First-principles data

* Pt3TeSSe4 (space group P3m1), neutral S vacancy, 36-atom cell, from the pure elements: rev-vdW-DF2 (remark: doubtful: it includes the strain energy of another functional's geometry) defect formation enthalpy ΔHf 1.67 eV
* Ga₄In₂P₃Sb₃ (space group P3m1), neutral antimony-on-indium antisite (next to 3 P and 1 Sb), 48-atom simulation cell, with respect to the elemental phases: MACE-MPA-0 (machine-learned potential) defect formation enthalpy ΔHf 1.16 eV